At the rev-vdW-DF2 level, SiH2CH3(ads) → SiHCH3(ads) + H(ads) on Si-terminated Mo5Si3(110) (remark: the barrier may be too low, as DFT didn't follow the whole path) shows a transition-state Si–H bond length for the bond being broken of 1.83 Å, a magnitude of the TS imaginary frequency with the slab atoms held fixed of 97 cm⁻¹, a net atomic Bader charges summed over the adsorbate in the transition state of -0.07 e and a ΔZPE‡ (forward) of -0.06 eV. According to transition-state theory on optB88-vdW//r2SCAN+rVV10 (no better than guessing on published processes), the initial uptake of trimethylgallium with no inhibitor on clean Mo(110) vs. amorphous Al2O3 with 7.2 OH/nm² (P_prec = 10 Pa) (remark: r2SCAN+rVV10 missed its lab check on sticking probabilities; first steps on ideal surfaces, not a film's selectivity; one patch of a glass that a learned potential made; the slab has a lower form; this approach missed its lab check on selectivity; uptake on Mo(110) may be too high) has a log10 of the ratio of the uptake rate on Mo(110) to that on Al2O3 at 150 °C of 0.0, a log10 of the ratio of the uptake rate on Mo(110) to that on Al2O3 at 250 °C of 0.0 and a log10 of the ratio of the uptake rate on Mo(110) to that on Al2O3 at 350 °C of 0.0. According to r2SCAN meta-GGA, an O atom (bonded to 1 In and 3 Zn; 3.61 Å from the defect) at an O vacancy (charge 0; the missing O was bonded to 1 In, 1 Ga and 1 Zn; nearest metals Ga at 1.6 Å, Zn at 1.7 Å, In at 2.3 Å, In at 3.0 Å and Zn at 3.1 Å) in amorphous In-Ga-Zn oxide (In:Ga:Zn = 4:2:3) (remark: such values missed their lab check; a learned potential made the glass) has a ¹⁷O QCC (C_Q) of 2.49 MHz and a quadrupolar asymmetry parameter η_Q of 0.78. At the ωB97M(2)//PBE0-D3(BJ) level, the gas-phase reaction WBr4 + H2 → WHBr3 + HBr (remark: not checked against measurements) shows a ΔH_rxn at 298 K of 111.9 kJ mol⁻¹. At the ωB97X-D3(BJ) level, gaseous RuOCl4⁺ (doublet, rearranged, cation of: tetrachlorooxoruthenium) shows a ZPE of 0.233 eV, a min. harmonic vib. freq. of 48 cm⁻¹ and a maximum harmonic wavenumber ν̃_max of 1090 cm⁻¹. According to harmonic transition-state theory on RPBE//rev-vdW-DF2, the reaction MoH2* + H* → MoH* + H2* on Si-terminated hexagonal MoSi2(10-11) (remark: the surface itself rearranges; an adsorbed atom has sunk below the surface; the saddle is only one stage's, and another may be higher; DFT didn't follow the whole path) has a log10 of the forward rate coefficient in s⁻¹ per surface site at 200 °C, for unit coverages of the reactants of 6.6, a log10 of the forward rate coefficient in s⁻¹ per surface site at 300 °C, for unit coverages of the reactants of 7.8 and a log10 of the forward rate coefficient in s⁻¹ per surface site at 400 °C, for unit coverages of the reactants of 8.7. According to PBEsol (partly with r2SCAN force constants) + T-matrix and Boltzmann transport, In on Ga's site in β-Ga2O3 (space group C2/m) (octahedral Ga site, neutral, averaged over directions) (remark: the same calculation in r2SCAN missed its lab check) has a defect concentration for a 10% reduction in lattice thermal conductivity at 300 K of 1.1e+20 cm^-3. At the rev-vdW-DF2 level, the AlCl adsorbate on Mo(110) (remark: some starts fell apart, so it may be short-lived) shows a ΔZPVE on adsorption of 0.04 eV, a net atoms-in-molecules (AIM) charge of the adsorbate of 0.31 e, a work function change upon adsorption at one adsorbate per 1.12 nm² of 0.49 eV and a highest harmonic vibrational frequency of the adsorbate of 539 cm⁻¹. At the HSE06-D3(BJ)//r2SCAN+rVV10 level, the reaction Hf(CH3)* + F* + CH4(g) → Hf(CH3)2* + HF(g) at a top Hf atom (originally bonded to 6 F) on HfF4(100) facet (surface area of 1.52 nm² per cell) (remark: not checked against measurements) shows an energy change on ligand uptake of 2.48 eV. According to LAK ΔSCF on r2SCAN geometries, an O atom (neighbours Ga at 1.86 Å (which has 4 O), In at 2.08 Å (5 O), In at 2.15 Å (6 O); 2.49 Å from the defect) at interstitial H (charge -1; as H on metal; nearest metals In at 1.8 Å, Ga at 2.0 Å, Ga at 2.6 Å, Zn at 2.8 Å and In at 3.4 Å) in amorphous In-Ga-Zn oxide (In:Ga:Zn = 5:1:3) (remark: not checked against measurements; a learned potential made the glass; usually not the lowest form at this charge; without the cell's charged background, about 0.2 eV higher per unit of positive charge) has a core-electron binding energy shift ΔCEBE of O 1s from the O mean in the defect-free film of -0.38 eV. At the LC-ωPBE-D3(BJ)/SMD//B3LYP-D4 with no outer waters level, the aqueous equilibrium [Fe(C2H9N2)(OH)(H2O)4]³⁺ + C2H8N2 ⇌ [Fe(C2H8N2)2(H2O)2]³⁺ + 3 H2O (ligand, in any protonation state: ethylenediamine) (remark: the same calculation in ωB97M-V/SMD missed its lab check; the method's mean absolute error on like measurements is 8.8 log units) shows a log stability constant (log₁₀ K) at 25 °C of 16.4. According to HISS, interstitial oxygen in low-density amorphous InGaZnO4 (4.75 g/cm³) (site forming a peroxide in charge state 0, one O bonded to Ga (1.89 Å) and In (2.15 Å), the other to Zn (2.05 Å) and In (2.22 Å)) (remark: a learned potential made the glass; not checked against measurements, and a related check on crystals missed; a single hole may be bound too weakly; one site in one model; includes a lasting rearrangement of the glass; a lower form of another sort isn't counted) has a (0/-) level's depth below the conduction band minimum of 0.87 eV, a (-/2-) level's depth below the conduction band minimum of 2.27 eV, a (0/-) level relative to the valence band maximum of 2.59 eV and a (-/2-) level relative to the valence band maximum of 1.19 eV. According to LAK on r2SCAN geometries, a Zn atom (bonded to 4 O; to 5 O without the defect; 2.34 Å from the defect) at an O vacancy (charge 0; the missing O was bonded to 2 In and 2 Zn; nearest metals Zn at 2.1 Å, In at 2.3 Å, Zn at 2.3 Å, In at 2.5 Å and Zn at 2.9 Å) in amorphous In-Ga-Zn oxide (In:Ga:Zn = 5:1:6) (remark: such values missed their lab check; a learned potential made the glass; it may ionize in a larger cell) has a ⁶⁷Zn quadrupole coupling constant (C_Q) of 46.4 MHz. At the HSE06 hybrid DFT level, Al on Si's site next to interstitial C in diamond cubic Si (space group Fd-3m) (charge 0, spin 1/2, about C2v symmetry, nucleus: Si with 4 Si at 2.35 to 2.36 Å, 8.95 Å from the atom with the most spin, mean of 4 alike) (remark: rough, as it's sensitive to the k-mesh; the isotropic part lacks core polarization) shows a smallest-magnitude principal value of the ²⁹Si hyperfine tensor of -4.09 MHz, an intermediate-magnitude principal value of the ²⁹Si hyperfine tensor of -4.25 MHz and a ²⁹Si principal hyperfine coupling constant of largest magnitude of -4.84 MHz. According to transition-state theory on rev-vdW-DF2//r2SCAN+rVV10, the reaction O-[C4H12NSi]* + Ru(acac)3 → O-Ru(acac)2* + [C4H12NSi]acac (Ru(acac)3 = tris(acetylacetonato)ruthenium) at a full inhibitor layer of bis(dimethylamino)dimethylsilane (bound by SiMe2(NMe2)2 + H* → SiC4H12N* + C2H7N; 2.1 per nm²) on a-SiO2 slab with 4.1 surface OH per nm² (lateral cell area 1.45 nm², under 10 Pa of gas) (remark: not checked against measurements; a higher saddle may lie on the way; crowded by its periodic images; one patch of a glass that a learned potential made; the slab has a lower form; with estimated vibrations) has a log10 of the net turnover frequency in s⁻¹ at 150 °C, neglecting competing reactions of -43.2, a log10 of the net turnover frequency in s⁻¹ at 250 °C, neglecting competing reactions of -35.9 and a log10 of the net turnover frequency in s⁻¹ at 350 °C, neglecting competing reactions of -30.9. At the ωB97M-V//ωB97X-D3(BJ) level, the gas-phase dissociation ZnCl(StBu) → Zn(StBu) + Cl (remark: not checked against measurements) shows a bond cleavage energy at 0 K of 4.53 eV. According to r2SCAN meta-GGA, Au on Zr's site at the I2 stacking fault on (0001) in Zr (space group P6_3/mmc, #194) has a d_min(Au–X) at the site nearest the fault plane, X = any neighboring atom of 3.144 Å, an Au nearest-neighbour distance far from the fault plane of 3.121 Å and a relaxation volume far from the fault of -9.8 Å³. At the ωB97M-V/SMD//B3LYP-D4 level, the aqueous oxidation of the Si-Si bond of Si(OH)-Si under the dimer of a nine-atom cage cut from Si(100) and capped with H (a cluster model of silicon) by H2O2 (3 further explicit waters, etchant at 1 mol/L, multistep oxidation) (remark: this method missed its lab check; the change with temperature is unreliable) shows a maximum Gibbs energy rise from the reactants or any minimum to a later transition state at 80 °C of 102.1 kJ mol⁻¹ and a log10 of the reaction rate per bond in 1/s from the Eyring equation at 80 °C with 1 M etchant of -2.2. According to rev-vdW-DF2, the reaction star-C4* → CCC* + C* on Al/Rh-terminated RhAl(110) (star-C4: three bare carbon atoms around a fourth) (remark: not checked against measurements) has a surface reaction energy ΔE, each adsorbate in its own cell of -0.57 eV. At the transition-state theory on optB88-vdW//r2SCAN+rVV10 level, the reaction O-H* + Ru(EtCp)2 → O-Ru(EtCp)* + EtCpH (Ru(EtCp)2 = bis(ethylcyclopentadienyl)ruthenium) at a full inhibitor layer of bis(dimethylamino)dimethylsilane (bound by SiMe2(NMe2)2 + H* → SiC4H12N* + C2H7N; 2.0 per nm²) on amorphous TiO2 with 4.1 OH per nm² (1.46 nm² cell, gas at 10 Pa) (remark: not checked against measurements; no saddle was found; one patch of a glass that a learned potential made; the products lie above the transition state; with estimated vibrations) shows a log10 of the reaction probability per surface collision at 250 °C of -16.0. At the PBEsol on HSE06 geometries level, the model's 16 O atoms bonded to three Hf and one La in the amorphous HfO2 in a stack of amorphous La2O3 on an amorphous HfO2 substrate (remark: atoms' shifts narrowly missed their lab check; one small model of the interface; includes this model's interface dipole) shows a mean initial-state ΔBE(O 1s) relative to the a-La2O3 interior average of 0.92 eV, a lowest initial-state shift ΔE_B of the O 1s level relative to its mean in the interior of the amorphous La2O3 of 0.53 eV and a maximum O 1s binding-energy shift in the initial-state approximation, referenced to the mean in the amorphous La2O3 interior of 1.52 eV. According to PBEsol ΔSCF on r2SCAN geometries, an O atom (bonded to 1 Si at 1.64 Å and 2 Ru at 2.17 to 2.24 Å; 1.7 Å into the amorphous SiO2 from the electrode's outer plane) in a stack of Ru(0001)–amorphous SiO2–Ru(0001) junction with O added at an areal density of 1.1 nm⁻² (remark: atoms' shifts narrowly missed their lab check; one small model of the interface; the shift's zero is unsure by a few tenths of an eV) has a ΔBE(O 1s) vs. the mean in amorphous SiO2 at 3–5.5 Å from the metal of -1.57 eV, an O 1s core-level shift in the initial-state approximation with respect to the mean line in the amorphous SiO2 between 3 and 5.5 Å from the metal of 0.29 eV and a final-state contribution to the O 1s core-level shift relative to the mean line in amorphous SiO2 3 to 5.5 Å from the metal of -1.86 eV. At the r2SCAN meta-GGA level, the point defect Fe_i in 4H-CSi (spin-polarized, total moment 0 μB at charge state +2 and 1 μB at charge state +1, not the lowest-energy structure but a metastable one at charge state +1) (remark: such energies were too low in their lab check) shows a photon energy of vertical emission on electron capture at charge +2, if radiative of 1.32 eV, a vertical excitation energy from the defect level to the CBM, initial charge state +1 of 2.04 eV, an E_em^vert (h⁺ capture, initial q = +1) of 0.57 eV and a vertical excitation energy from the VBM to the defect level, initial charge state +2 of 1.29 eV. At the DD-PBE0 on HSE06 geometries level, Ti_Hf–V_O in baddeleyite-type HfO2 (charge 0, spin 1, on the O site with 3 Hf at a mean 2.08 Å, about C1 symmetry, nucleus: Hf with 7 O at 2.06 to 2.26 Å, 3.33 Å from the atom with the most spin) (remark: hardly checked against measurements for such a metal; the isotropic part lacks core polarization) shows an isotropic hyperfine coupling constant of ¹⁷⁷Hf of 7.26 MHz and an axial part (A∥ − A_iso)/2 of the ¹⁷⁷Hf hyperfine tensor of -0.20 MHz.